First-principles data

Calculations on a sheet of NbSe2 (-2.4% biaxial strain in its plane) with GGA-PBE (remark: without LO-TO splitting) yield a highest-frequency Γ mode without LO–TO splitting of 301 cm-1.
With GGA-PBE, we obtain for ordered HgS0.75Se0.25 (P3m1, no. 156) (remark: without LO-TO splitting) a highest-frequency Γ mode without LO–TO splitting of 257 cm-1.
With CHGNet 0.3.0 (machine-learned potential), we obtain for SrMn2O3 (Cmmm, no. 65) (remark: without LO-TO splitting) a highest-frequency Γ mode without LO–TO splitting of 476 cm-1.
Calculations on AcCl3 (P63/m) (on the lattice of AcBr3) with r²SCAN (remark: without LO-TO splitting) yield a highest-frequency Γ mode without LO–TO splitting of 211 cm-1.